DFT results

Calculations on Al₂SeTe in P3m1 with rev-vdW-DF2 yield an enthalpy of formation of -0.5 eV atom⁻¹. Calculations on NbNiSi₃ in Cmmm with LDA yield an enthalpy of formation of -0.4 eV atom⁻¹. Calculations on Ti2FeIrCo2Al2 in P-4m2 with PBEsol yield an enthalpy of formation of -0.7 eV atom⁻¹. With PET-OMAD-S (machine-learned potential), we obtain for Au₆GaInSc₈ in C2/m an enthalpy of formation of -0.8 eV atom⁻¹. Calculations on B₂CaO₄ in Cccm with HSE06 (remark: doubtful: it includes the strain energy of another functional's geometry) yield an enthalpy of formation of -2.8 eV atom⁻¹. Experimentally, B2CaO4 (Pbcn) has a formation enthalpy of -2030.9 kJ/mol (single crystal, 298 K). Calculations on MoO₄Pt in P2/c with optB88-vdW (remark: doubtful: it includes the strain energy of another functional's geometry) yield an enthalpy of formation of -1.5 eV atom⁻¹. Calculations on La2SiO2 in I4/mmm with HSE06 yield an enthalpy of formation of -2.4 eV atom⁻¹. With MACE-MPA-0 (machine-learned potential), we obtain for TaNb3P4 in Cm an enthalpy of formation of -1.0 eV atom⁻¹. With optB86b-vdW, we obtain for C₅Ge₇Sn₄ in Pm (remark: doubtful: it includes the strain energy of another functional's geometry) an enthalpy of formation of 0.5 eV atom⁻¹. With r2SCAN, we obtain for HfNW in P4/nmm an enthalpy of formation of -1.2 eV atom⁻¹. With r2SCAN, we obtain for Hf2CS MAX phase in P63/mmc an enthalpy of formation of -1.5 eV atom⁻¹. With SOGGA, we obtain for Ni₄Si₄TaZr₂ in Imm2 (remark: doubtful: it includes the strain energy of another functional's geometry) an enthalpy of formation of -0.9 eV atom⁻¹.